| Crystal | Symmetry | Functional | Remark | Result |
|---|---|---|---|---|
| Ir<sub>2</sub>MgSi<sub>4</sub>O<sub>12</sub> | P-1 | HSE06 | - | calculated band gap 3.7 eV |
| Co<sub>2</sub>Nb | P4/mmm | r2SCAN+rVV10 | - | density 8.86 g/cm³; energy above competing phases 66 meV/atom; cohesive energy 5.60 eV/atom; states at Fermi level 0.52 per eV per atom |
| Ti3Ta2C4 | C2/m | r²SCAN | - | density 8.84 g/cm³; energy above competing phases 35 meV/atom; cohesive energy 7.60 eV/atom; states at Fermi level 0.28 per eV per atom |
| IrScBiO<sub>6</sub> | P2 | r2SCAN+rVV10 | - | volume 12 Å³ per atom |
| AlGaCo<sub>4</sub>U<sub>4</sub> | P4/m | PBEsol | - | formation energy -0.2 eV per atom |
| Ti<sub>5</sub>GeSb<sub>2</sub> | I4/mcm | r²SCAN | - | volume 18 Å³ per atom |
| O4 Os1 Rb1 | I41/a | r²SCAN | - | formation energy -1.4 eV per atom |
| VMgO<sub>3</sub> | Cmcm | r2SCAN+U | the magnetic order is undecided | largest atomic moment 0.72 μB; magnetisation 0.00 T; lead of parallel spins over the best other order 0.0 meV per magnetic atom |